Calculated properties

| Crystal | Symmetry | Method | Mixing energy relative to GaSb and GaBi in the F-43m structure [meV per atom] |
|---|---|---|---|
| Bi1 Ga2 Sb1 | P-4m2, #115 | RPA@r2SCAN | 5.020 |